formula & case & theory & remark & result \\
\hline
amorphous In-Ga-Zn-O (In:Ga:Zn = 10:1:1) & O atom (bonded to 2 In and 1 Ga; 3.85 Å from the defect) at an O vacancy (charge 0; the missing O was bonded to 4 In; nearest metals In at 1.8 Å, In at 2.0 Å, In at 2.4 Å, In at 2.7 Å and In at 3.9 Å) & DFT-r2SCAN & not checked against measurements; a learned potential made the glass; with the core hole its sign may differ & initial-state O 1s binding-energy shift (relative to its element's mean in the defect-free film) -0.20 eV; initial-state O 1s binding-energy shift (relative to the same atom without the defect) -0.07 eV \\
HfO$_{2}$ with the monoclinic P21/c structure, Be acceptors on 3.12% of the cation sublattice, O-site vacancies (1.56%) providing charge compensation & clamped to the polar phase's (111) plane at -2% biaxial strain, in its own lowest orientation, one quasi-random Hf31BeO63 cell & DFT (LDA) & not checked against measurements; the monoclinic phase is strongly distorted & calculated band gap (counting any defect levels) 4.16 eV \\
hydroxylated (0001) slab of wurtzite ZnO (bridging OH: 5.6 nm⁻²) & surface Zn atom (bonded to 4 O; 1.2 Å below the adsorbate-free surface's top heavy atom) beside intact adsorbed pyridine, coverage 0.92 per nm² & r²SCAN+rVV10 & the slab has an unscreened polarization field; a bond of the surface opens & shortest bond length Zn-O 1.99 Å; longest bond length Zn-O 2.02 Å \\
bare Cu(110) substrate & ordered monolayer of the amine C6H7N (R-NH2 → RNH2*, R = phenyl), 3.19 molecules per nm², 2 per cell & rev-vdW-DF2 & not checked against measurements; a thicker slab binds a little more weakly & reaction energy per molecule (from the uncoated surface and the gas, negative if favourable) -1.06 eV; reaction energy per area (from the uncoated surface and the gas, negative if favourable) -3.4 eV/nm² \\